Calculated properties

Compound & Case & Functional & Remark & Result \\
\hline
sinoite (disilicon dinitride oxide) & Mn-on-Si substitution, charge 0, spin 3/2, about C1 symmetry, nucleus: Mn with 1 O at 1.77 Å and 3 N at 1.81 to 1.84 Å, part of the defect and with the most spin & r2SCAN on HSE06 geometries & transition-metal guests' couplings missed their lab check; the orbital term is left out, and may be large & isotropic hyperfine constant a of ⁵⁵Mn -79.8 MHz; ⁵⁵Mn anisotropic hyperfine coupling b (A∥ = a + 2b) -18.6 MHz \\
clean MgO(100) & F atom (in C4F5; bonded to C; F-C 1.37 Å) of reacted hexafluorobutadiene (split into C4F5 (on Mg and O) and F (on Mg)), coverage 0.71 per nm² & r2SCAN ΔSCF on r2SCAN+rVV10 geometries & its lab check passed, but had no case like this; other products may be lower & F 1s core ionization energy (relative to the vacuum level of the surface with no adsorbate, calibrated using one experimental peak) 691.26 eV \\